When an YO2(010) slab (C2/m) (7.4 Å slab) is calculated with vdW-DF2 (remark: doubtful: it includes the strain energy of another functional's geometry), the surface energy σ is 1.45 J/m². When Cs8Al8AsTe15 (P1) is calculated with HSE, the calculated maximum bandgap in the neighbourhood of the Fermi energy is 1.573 eV, the calculated ε(lowest unoccupied) − ε(highest occupied) is 1.431 eV and the largest local magnetic moment (spin contribution) is 0.416 μ_B. We ran vdW-DF-C09 on a MoNi5(100) slab (Cmmm) (7.1 Å slab) (remark: doubtful: it includes the strain energy of another functional's geometry) and found that its surface energy σ is 3.25 J/m². When a Sc2CrH6(111) slab (Fm-3m) (7.5 Å slab) is calculated with HISS, the electron affinity is 1.77 eV. We ran MACE-MPA-0 (machine-learned potential) on the Pb_In defect in Au4Zn3In (Pmma) (1 out of 4) and found that its substitution energy E_sub is 0.67 eV. When a RbKCaH4(100) slab (I4mm) (11.0 Å slab) is calculated with GGA-PBEsol, the E_vac − E_VBM is 3.92 eV. When LuSc3H4O4Se4 (Cm) is calculated with AM05, the effective mass of electrons is 1.23 m_e. When the (001) surface of HfGaAl (P4/nmm) (20.9 Å film) is calculated with GGA-PBEsol, the work function Φ is 4.26 eV. We ran GGA-PBEsol on Sc2InGa2N5 (C2/m) and found that its GH is 119.3 GPa, its Hill-averaged Young's modulus is 299.8 GPa, its ν (Hill average) is 0.257, its longitudinal sound velocity vl (polycrystalline) is 7.568 km/s and its transverse elastic wave velocity in the polycrystal is 4.330 km/s. We ran r2SCAN+D3(BJ) on a sheet of HfTeSe4 (P2/m) (1 layer) and found that its avg. NN distance rNN is 2.701 Å, its z_max − z_min of the atomic positions is 3.188 Å, its lattice parameter a is 3.839 Å and its lattice parameter b is 6.791 Å. When Pd4Ni (I4/mmm) is calculated with SevenNet-0 (machine-learned potential), the C44 is 84.62 GPa, the ν (Hill average) is 0.363, the longitudinal sound velocity vl (polycrystalline) is 4.639 km/s, the transverse elastic wave velocity in the polycrystal is 2.153 km/s and the elastic Debye temperature θD is 295.1 K. When Hg4SeS3 (Cm) is calculated with r²SCAN, the atomic volume is 26.9 A^3/atom. When Li3Hg2In3SeS7 (P1) is calculated with r²SCAN, the effective mass of electrons is 0.22 m_e. When TbIrSi3 (I4mm) is calculated with GGA-PBEsol, the magnetization M is 1.15 Bohr magnetons per atom. We ran r2SCAN-L on a TaNiGa(100) slab (I4mm) (11.4 Å slab) and found that its calculated bandgap energy is 0.00 eV. When a nanosheet of Hf3SnSe8 (P2/m) (1L) is calculated with r2SCAN+rVV10 (remark: doubtful: it includes the strain energy of another functional's geometry), the enthalpy of formation is -1.15 eV/atom. When KMnF6 (R-3m) is calculated with MS-PBEl, the magnetization M is 0.25 Bohr magnetons per atom. When the La_Zr defect in cubic Laves phase ZrCo2 (1 out of 8) is calculated with HISS, the density of electronic states g(E) within roughly 0.4 eV on either side of the Fermi level is 0.656 states/eV per atom. We ran GGA-PBEsol on a (110) film of GaGe2Bi (about 8 Å thick) and found that its work function Φ is 4.28 eV. When the neutral V_Se defect (site 4 of 4) in NbWS2Se2 (P3m1) (48 atoms/cell) is calculated with r²SCAN, the density of electronic states g(E) within roughly 0.4 eV on either side of the Fermi level is 0.289 states/eV per atom. We ran r²SCAN on Y substituting for Mn in MnFe2Si (Fm-3m) (1 in 8) and found that its density of electronic states g(E) within roughly 0.4 eV on either side of the Fermi level is 1.009 states/eV per atom, its DOS spin polarization near EF is -14.17 %, its net μ_spin per cell is 40.53 μ_B and its largest local magnetic moment (spin contribution) is 2.721 μ_B. We ran GGA-PBEsol on Sc substituting for Ti in L12 TiPd3 (Pm-3m) (11.1% Sc) (remark: doubtful: the average over energy may be far from the value at the Fermi level itself, and can even change the other way) and found that its density of electronic states g(E) within roughly 0.4 eV on either side of the Fermi level is 0.481 states/eV per atom. When the As_C defect (site 2 of 2) in Y2C3N6 (C2/m) (1 out of 9) is calculated with BLYP, the net μ_spin per cell is 1 μ_B and the largest local magnetic moment (spin contribution) is 0.337 μ_B. We ran r²SCAN on the Co_Ge defect in stannite Cu2HgGeS4 (1 out of 5) and found that its lattice parameter a is 5.491 Å, its unit cell dimension c is 10.49 Å, its average of the 4 shortest interatomic distances from the doping site is 2.219 Å and its ΔV_atom/V_atom is -0.657 %.